Calculated properties

DFT (r2SCAN) predicts that Ni₂PtRhGe₂ (P4mm) has a phonon-limited basal-plane resistivity at 300 K of 25.02 uOhm cm, a ρ_ph(300 K) along c of 21.08 uOhm cm, an electron-phonon coupling strength λ of 0.248 and an average distance an electron travels between collisions at 300 K of 7.177 nm.